Formula  Case  Theory  Remark  Result
(001)-cut slab of θ-Al2O3 (C2/m) with 2 cationic layers and vacuum on both sides  indexed on a 11.8 × 2.9 × 5.6 Å cell, bare  HSE06 on r²SCAN+rVV10 geometries  not checked against measurements; the film left that phase as it relaxed, and what it became depends on the search; the k-mesh can miss a band edge  two-surface average ionization energy (IE) 7.64 eV; E_vac − E_CBM averaged over both faces 2.81 eV; calculated bandgap (counting any surface states) 4.83 eV
amorphous InGaZnO4  O atom (bonded to 2 Ga and 1 Zn at 1.80 to 1.92 Å), defect-free, quenched sample 1  LAK on r²SCAN geometries  such values missed their lab check; a learned potential made the glass  ¹⁷O quadrupole coupling C_Q (eQV_zz/h) 3.44 MHz